DFT results

Compound & System & Functional & Remark & Dipole change Δμ per cell along the outward surface normal (TS minus starting surface) [e Å] & Change in perpendicular dipole moment per cell from the starting surface to the end of the step (positive towards the vacuum, any evolved gas removed) [e Å] \\
\hline
non-crystalline SiO$_2$ bearing 4.1 fluorine atoms per nm² & etch step (*O)SiF3 + HF(g) + HF(g) → *OH + HF(g) + SiF4(g) (HF breaking the last Si-O back bond, with a second HF as the proton's relay; once the site has reacted with 2 HF), initial coordination shell of the reacting Si: 3 F at 1.56, 1.57 and 1.57 Å plus 1 O at 1.60 Å, scissile bond 1.60 Å, supercell area 1.45 nm² & r²SCAN+rVV10 & one patch of a glass that a learned potential made; one site of one small amorphous model; the surface is metastable, as it has a lower form & 0.16 & 0.17 \\